Calculated properties

At the DFT (r2SCAN) level, HfSiGe2O8 (P2/m) shows an average distance from the Si site to its 6 nearest neighbors of 1.826 Å.
According to DFT (r2SCAN), Lu2ZrO5 (C2/c) has a lowest ω_opt(Γ) (< 0 if imaginary) of 84.88 1/cm.
According to vdW-DF2, HfPt2S2Se4 (P3m1) (remark: doubtful: it includes the strain energy of another functional's geometry) has a formation energy per atom of -0.6 eV/atom.
At the hybrid DFT (HSE06) level, MgCd4O5 (I-4) (uniaxial strain ∥ [001]: -1.5%) shows a lattice parameter along the a axis of 7.890 Å, a c lattice constant of 4.904 Å, a ρ_calc of 6.027 g/cm3, an avg. NN distance r_NN of 2.084 Å, a smallest first-neighbour distance of cadmium of 2.190 Å and a first-shell Cd bond distance (max.) of 2.201 Å.
According to optB88-vdW, TiNbVBi (I4/mmm) (-0.5% biaxial strain in the (100) plane) has a density of states N(E) averaged over approximately E_F ± 0.2 eV of 0.837 states/eV per atom.
According to DFT (PBEsol), Cu2GaAlTe4 (I-42m) has a c33 of 79.95 GPa, a c44 of 34.76 GPa, a Poisson's ratio (Voigt–Reuss–Hill average) of 0.304, a longitudinal sound speed in the polycrystalline material of 4.012 km/s, a speed of sound (shear waves, polycrystal) of 2.128 km/s and a Debye characteristic temperature from elastic data of 236.6 K.
At the PBEsol0 level, Mg2Au4Se3S5 (P1) shows a calculated band gap of 1.8 eV.
According to DFT (r2SCAN), Ru2CuAl3 (Cmmm) (pressure: 2.5 GPa) has a lowest ω_opt(Γ) (< 0 if imaginary) of 143.3 1/cm.
At the DFT (PBEsol) level, V2Mn3Si (R-3m) shows a cell volume per atom of 12 A^3/atom.
At the evGW@r2SCAN level, BaSrAl2Ga2O8 (P-3) shows a calculated band gap of 6.8 eV.
According to LDA (VWN), HfO2 (C2/m) has a calculated band gap of 4.4 eV. In experiments on HfO2 (phase not stated), the band gap is 6.0 eV (gate dielectric).
According to MACE-MPA-0 (machine-learned potential), Mg2TaPt3 (P4/mmm) has a cell volume per atom of 16 A^3/atom.